1. low-density a-InGaZnO₄ (ρ = 5.24 g/cm³), metal atom (of those within 4 Å) whose 1s level changes most at interstitial H (charge +1): LAK on r2SCAN geometries (remark: such values missed their lab check; a learned potential made the glass; some sites aren't minima in HSE06; some sites include a lasting rearrangement of the glass) gallium-71 quadrupolar coupling magnitude C_Q averaged across 13 sites where the atom is gallium 15.9 MHz, lowest absolute value of e²qQ/h (C_Q) for ⁷¹Ga among 13 such sites occupied by gallium 7.0 MHz, upper end of the range of unsigned ⁷¹Ga quadrupole couplings C_Q at 13 such gallium sites 28.6 MHz, 1σ variability of the ⁷¹Ga QCC magnitude (C_Q) among 13 Ga sites 6.0 MHz